Calculated properties

- Sn$_{2}$Li$_{3}$ in P2$_{1}$/m, no. 11: r2SCAN real part of the dielectric function at 633 nm -1.2, imaginary part of the dielectric function at 633 nm 18
- Sr2InSn3 in Cm: r2SCAN real part of the dielectric function at 633 nm -0.56, imaginary part of the dielectric function at 633 nm 21
- Sn$_{2}$Fe$_{3}$Ge in P6/mmm, no. 191: r2SCAN real part of the dielectric function at 633 nm -1.3, imaginary part of the dielectric function at 633 nm 16
- Pt$_{5}$Pd$_{4}$Mg$_{4}$ in I4/m, no. 87: r2SCAN real part of the dielectric function at 633 nm -10, imaginary part of the dielectric function at 633 nm 23